Simulation summary

Cl diffusion along the Σ5 (001) twist grain boundary in bcc Mo
functional: DFT (PBEsol)
remark: the same calculation in r2SCAN missed its lab check
migration energy of the Cl–vacancy pair on Mo sites along [310]: 1.52 eV
migration energy of the Cl–vacancy pair on Mo sites along [1̄30]: 1.52 eV
migration energy of the Cl interstitial or interstitialcy along [310]: 1.47 eV
migration energy of the Cl interstitial or interstitialcy along [1̄30]: 1.47 eV